Calculated properties

Calculations on a (101)-oriented tetragonal BaY$_{2}$O$_{2}$ surface in #139 (7.7 Å thick film) with HSE06 hybrid DFT (remark: doubtful: it includes the strain energy of another functional's geometry) yield a surface energy γ of 0.7 J/m^2.
With optPBE-vdW, we obtain for the (0001) face of rhombohedral scandium sesquitelluride (Sc$_{2}$Te$_{3}$) in #167 (6.6 Å thick film) (remark: doubtful: it includes the strain energy of another functional's geometry) a surface energy γ of 0.8 J/m^2.
With HSE06 hybrid DFT, we obtain for a (110)-oriented monoclinic TaTe$_{2}$Br$_{2}$ surface in #12 (11.1 Å thick film) (remark: doubtful: it includes the strain energy of another functional's geometry) a surface energy γ of -0.1 J/m^2.
With r2SCAN meta-GGA, we obtain for the (100) surface of Pd2Au3Sn2 in C2/m (13.8 Å film) a surface energy γ of 0.9 J/m^2.
With PET-OMat-S (machine-learned potential), we obtain for a (110)-oriented tetragonal ReGaSi surface in #129 (4.5 Å thick film) a surface energy γ of 1.8 J/m^2.
With HSE06 hybrid DFT, we obtain for a (10$\bar{1}$0)-oriented 2H-silver aluminium oxide surface (5.0 Å thick film) a surface energy γ of 0.8 J/m^2.
Calculations on a (010)-oriented monoclinic RhCo$_{4}$Pt$_{3}$ surface in #12 (4.0 Å thick film) with DFT (PBEsol) yield a surface energy γ of 2.5 J/m^2.
Calculations on a (100)-oriented tetragonal RhAg$_{2}$Zn$_{5}$ surface in #139 (7.8 Å thick film) with r2SCAN meta-GGA yield a surface energy γ of 1.2 J/m^2.
With DFT (PBEsol), we obtain for a (10$\bar{1}$0)-oriented hexagonal PtTe surface in #194 (11.0 Å thick film) a surface energy γ of 0.5 J/m^2.
With r2SCAN+SOC, we obtain for the (010) surface of Ir2S3 in Pbcn (9.0 Å film) (remark: doubtful: it includes the strain energy of another functional's geometry) a surface energy γ of 1.4 J/m^2.
With HSE06 hybrid DFT, we obtain for a (11$\bar{2}$0)-oriented rhombohedral CdZn$_{4}$S$_{2}$Te$_{3}$ surface in #160 (4.2 Å thick film) a surface energy γ of 0.2 J/m^2.
Calculations on a (010)-oriented monoclinic Y$_{6}$CSe$_{5}$ surface in #12 (11.9 Å thick film) with PET-OMat-S (machine-learned potential) yield a surface energy γ of 0.6 J/m^2.
Calculations on a (010)-oriented monoclinic Ca$_{3}$Pd$_{2}$Sn$_{3}$ surface in #12 (6.9 Å thick film) with BEEF-vdW (remark: doubtful: it includes the strain energy of another functional's geometry) yield a surface energy γ of 1.0 J/m^2.
With rSCAN, we obtain for the (11-20) surface of Bi2Sb2Te3 in R-3m (4.4 Å film) (remark: doubtful: it includes the strain energy of another functional's geometry) a surface energy γ of 0.3 J/m^2.
Calculations on a (110)-oriented tetragonal WFePt$_{2}$ surface in #123 (5.8 Å thick film) with HSEsol (remark: doubtful: it includes the strain energy of another functional's geometry) yield a surface energy γ of 3.0 J/m^2.
With r2SCAN meta-GGA, we obtain for a (010)-oriented orthorhombic Ga$_{5}$Ge surface in #65 (11.9 Å thick film) a surface energy γ of 0.6 J/m^2.
Calculations on the (100) surface of Ti5Sb in Cmmm (12.0 Å film) with HSE06 hybrid DFT (remark: doubtful: it includes the strain energy of another functional's geometry) yield a surface energy γ of 1.8 J/m^2.
With optB88-vdW, we obtain for a (001)-oriented orthorhombic Sc$_{5}$PS$_{4}$ surface in #71 (9.1 Å thick film) (remark: doubtful: it includes the strain energy of another functional's geometry) a surface energy γ of 1.4 J/m^2.
With HISS, we obtain for a (110)-oriented tetragonal NbRhAu surface in #107 (4.7 Å thick film) (remark: doubtful: it includes the strain energy of another functional's geometry) a surface energy γ of 1.7 J/m^2.
With DFT (PBEsol), we obtain for a (10$\bar{1}$0)-oriented hexagonal Sc$_{3}$Cu$_{3}$SiGe$_{2}$ surface in #189 (16.7 Å thick film) a surface energy γ of 1.9 J/m^2.
With r2SCAN meta-GGA, we obtain for a (101)-oriented tetragonal Ca$_{5}$Pd$_{4}$Ag surface in #123 (13.7 Å thick film) a surface energy γ of 1.2 J/m^2.
Calculations on a (100)-oriented orthorhombic Fe$_{2}$CoNi$_{3}$ surface in #65 (5.2 Å thick film) with HSE06 hybrid DFT (remark: doubtful: it includes the strain energy of another functional's geometry) yield a surface energy γ of 2.2 J/m^2.
Calculations on a (110)-oriented tetragonal Mg$_{2}$AuSn surface in #123 (6.9 Å thick film) with r2SCAN meta-GGA yield a surface energy γ of 0.7 J/m^2.
Calculations on a (100)-oriented tetragonal Y$_{2}$Pd$_{2}$Ga surface in #127 (11.2 Å thick film) with r2SCAN meta-GGA yield a surface energy γ of 1.4 J/m^2.